Simulation summary

compound & symmetry & method & remark & highest phonon frequency, without LO-TO splitting [cm-1] & zero-point energy [eV/atom] & vibrational entropy at 298 K per mole of formula units [J/(mol K)] \\
\hline
ZrF4 & P21/c, monoclinic & rev-vdW-DF2 & - & 641 & 0.055 & 106.9 \\
Pd3B & Pnma, orthorhombic & rev-vdW-DF2 & - & 532 & 0.039 & 122.4 \\
Ni3Si & Pm-3m & rev-vdW-DF2 & - & 342 & 0.041 & 105.7 \\
IrF6 & Pnma, orthorhombic & rev-vdW-DF2 & open d shells are described poorly without a U & 697 & 0.057 & 203.2 \\
TiP & P63/mmc & rev-vdW-DF2 & - & 421 & 0.052 & 42.4 \\
Rh4Al13 & C2/m, monoclinic & rev-vdW-DF2 & - & 446 & 0.041 & 470.7 \\
V3P & P42/n & rev-vdW-DF2 & - & 467 & 0.050 & 89.5 \\
Nb4N5 & I4/m, tetragonal & rev-vdW-DF2 & - & 676 & 0.069 & 162.0 \\
zeta-CoZn13 & - & rev-vdW-DF2 & - & 251 & 0.024 & 559.3 \\
PdBr2 & C2/c, monoclinic & rev-vdW-DF2 & has imaginary modes & 256 & 0.024 & 128.8 \\
Rh2O3 & Pbcn, orthorhombic & rev-vdW-DF2 & - & 636 & 0.074 & 76.8 \\
Nb4C3 & Pm-3m, cubic & rev-vdW-DF2 & has imaginary modes & 662 & 0.063 & 155.2 \\
rutile-type VF2 & - & rev-vdW-DF2 & has imaginary modes; open d shells are described poorly without a U & 502 & 0.051 & 70.5 \\
beta1-V2H & - & rev-vdW-DF2 & - & 1876 & 0.080 & 61.7 \\
MoO2Br2 & Cc, monoclinic & rev-vdW-DF2 & has imaginary modes & 976 & 0.050 & 153.5 \\
cubic Cu3N & - & rev-vdW-DF2 & - & 641 & 0.047 & 123.9 \\
ScCl3 & R-3, rhombohedral & rev-vdW-DF2 & has imaginary modes & 356 & 0.034 & 133.1 \\
ZrZn & Pm-3m & rev-vdW-DF2 & - & 242 & 0.027 & 72.6 \\
eta-Mo4O11 & - & rev-vdW-DF2 & has imaginary modes; its phonons are doubtful & 957 & 0.071 & 289.8 \\
CdCl2-type NiI2 & R-3m & rev-vdW-DF2 & open d shells are described poorly without a U & 166 & 0.020 & 132.7 \\
TaBr5 & Pnma, orthorhombic & rev-vdW-DF2 & - & 261 & 0.021 & 275.9 \\
Mo3Al8 & C2/m, monoclinic & rev-vdW-DF2 & - & 421 & 0.048 & 249.4 \\
corundum (Al2O3) & - & rev-vdW-DF2 & - & 815 & 0.090 & 54.1 \\
alpha-WB & I41/amd, tetragonal & rev-vdW-DF2 & - & 656 & 0.066 & 41.1 \\
Ni3C & R-3c, rhombohedral & rev-vdW-DF2 & - & 690 & 0.055 & 96.3 \\
Ru2Si & Pnma & rev-vdW-DF2 & - & 380 & 0.041 & 80.7 \\
TaB & Cmcm & rev-vdW-DF2 & - & 657 & 0.068 & 38.0 \\
rhombohedral VI3 & - & rev-vdW-DF2 & open d shells are described poorly without a U & 212 & 0.019 & 185.8 \\
Ni3N & P6322 & rev-vdW-DF2 & - & 612 & 0.052 & 97.5 \\
RuI3 & Pmmn, orthorhombic & rev-vdW-DF2 & - & 230 & 0.021 & 179.7 \\
C40 NbSi2 & P6422 & rev-vdW-DF2 & - & 397 & 0.049 & 66.1 \\
VCl4 & P21/c, monoclinic & rev-vdW-DF2 & open d shells are described poorly without a U & 487 & 0.033 & 204.9 \\